First-principles data

crystal  symmetry  case  method  remark  result
2H-molybdenum disulphide  P6<sub>3</sub>/mmc, #194  pair made of a Se dopant on a S site and an O dopant on a S site, 2H polytype, at the measured lattice, charge 0, C1 symmetry, local vibrational mode: the highest of 4  r2SCAN  -  isotope shift of the harmonic wavenumber (¹⁸O in place of ¹⁶O at the defect's O) -26.2 cm-1
hafnium nitride  Fm-3m, #225  unsupported (100) film with a thickness of 0.9 nm, made, conduction along [011] at 300 K, 4 atomic planes thick  r2SCAN  not checked against measurements  ballistic conductance per width (Fermi level shifted by -0.2 eV) 10.5 G₀/nm; ballistic conductance per width (Fermi level shifted by -0.1 eV) 11.9 G₀/nm; ballistic conductance per width (Fermi level shifted by +0.1 eV) 13.4 G₀/nm; ballistic conductance per width (Fermi level shifted by +0.2 eV) 14.3 G₀/nm
tantalum  Im-3m, #229  Be hopping between interstitial positions  r2SCAN  not checked against measurements  solution energy at the highest saddle (against bulk Be) 2.73 eV
polar orthorhombic HfO<sub>2</sub>(111) thin film (space group Pca2_1) with nickel (111) top and bottom electrodes shorted together  -  6 cation planes thick, fcc Ni strained to fit the film, abrupt single-domain model, polarization counted from cubic fluorite, at the interface that the polarization points toward  r2SCAN+rVV10  not checked against measurements  distance from the film's outermost cations to the electrode's first plane 2.56 Å; buckling of the electrode's first plane 0.51 Å; Bader charge of the nearer half of the electrode -0.69 e/nm²; mean magnetic moment in the electrode's first plane 0.65 μB; mean Bader charge of the film's outermost O -1.27 e; greatest height of the film's O beyond its outermost cations 0.88 Å
SiH<sub>2</sub>Cl<sub>2</sub>* → SiH<sub>2</sub>Cl* + Cl* on CoSi(100) (Co/Si-terminated) with 0.6 nm⁻² of preadsorbed 1,4-diisopropyl-1,4-diazabutadiene  -  1.56 nm² cell, iPr-dad: 1,4-diisopropyl-1,4-diazabutadiene  r2SCAN+rVV10//rev-vdW-DF2  not checked against measurements; the energy of spin polarization is rev-vdW-DF2's; an adsorbed state may be short-lived; the slab's lower magnetic state isn't used  reaction energy (each species adsorbed separately) -0.36 eV
cubic BAs  F-43m  C on As's site next to a vacancy of B, charge -1, C3v symmetry, local vibrational mode: the 3rd highest of 5, mostly of atoms other than the defect's C, in a phonon gap  HSE06 at r2SCAN's lattice  its lab check passed, but had no case like this; the ground state's spin is unsure; another spin is lower in r2SCAN  harmonic wavenumber (64-site cell, one k-point) 551 cm-1
β-gallium(III) oxide  C2/m, #12  As dopant on a Ga site, Ga site with O coordination number 4 and average bond distance 1.84 Å, supercell moment 0 μB for charge +2, 1 μB for charge +1  HSE06  one charge is never the lowest (negative U); from an extrapolated curve; such values missed their lab check  relaxation energy (charge +1, from the geometry of charge +2) 1.70 eV; Huang Rhys factor (charge +1, from the geometry of charge +2) 37
CH<sub>3</sub>CH(CH<sub>2</sub>)O/Ti<sub>5</sub>Si<sub>3</sub>(0001) with mixed Si/Ti termination  -  -  RPBE//rev-vdW-DF2  the same calculation in rev-vdW-DF2 missed its lab check; the program warned about an electronic state; some starts fell apart, so it may be short-lived  formation energy (against CH4(g), H2O(g) and H2(g)) 1.74 eV
hafnon (hafnium silicate)  -  pair made of a F dopant on an O site and a B dopant on a Si site, charge +1, spin 1/2, about Cs symmetry, nucleus: Si with 4 O at 1.62 to 1.63 Å, 3.2 Å from the atom with the most spin  DD-PBE0 on HSE06 geometries  -  net spin on the atom (in its Voronoi cell) -0.001 electrons
single Cl atom inserted into amorphous Ru<sub>70</sub>Ta<sub>30</sub>  -  averaged over cells, excluding ZPE  RPBE on rescaled r2SCAN geometries  not checked against measurements; an unconverged hop may be higher; for H in metallic glasses such barriers are mostly above the measured ones; a learned potential made the glass  activation energy of permeation (per atom, from Cl2 gas) 3.18 eV
In(CH<sub>3</sub>)F<sub>2</sub> + Al(CH<sub>3</sub>)<sub>3</sub> → In(CH<sub>3</sub>)<sub>2</sub>F + Al(CH<sub>3</sub>)<sub>2</sub>F (gas-phase ligand exchange)  -  -  PBE0-D3(BJ)//ωB97X-D3(BJ)  not checked against measurements  reaction enthalpy at 298 K -117.7 kJ/mol
gas-phase oxidative-addition pathway from RhH(CO)<sub>3</sub> + Cl<sub>2</sub> to RhHCl<sub>2</sub>(CO)<sub>3</sub>  -  -  transition-state theory with Eckart tunneling on PW6B95-D3(BJ)//ωB97X-D3(BJ)  the same calculation in ωB97M-V missed its lab check on rates; spin-contaminated; may be far slower at low pressure  log10 of the rate constant in cm³ molecule⁻¹ s⁻¹ (100 °C, high-pressure limit) -22.7; log10 of the rate constant in cm³ molecule⁻¹ s⁻¹ (200 °C, high-pressure limit) -21.0; log10 of the rate constant in cm³ molecule⁻¹ s⁻¹ (300 °C, high-pressure limit) -19.8; log10 of the rate constant in cm³ molecule⁻¹ s⁻¹ (400 °C, high-pressure limit) -18.9